According to SevenNet-l3i5 (machine-learned potential), PtNiS2 [Pmmm] (+1.5% biaxial strain in the (001) plane) has an energy relative to the unstrained cell of 2.992 meV/atom and a mean in-plane stress, positive in tension of 1.829 GPa.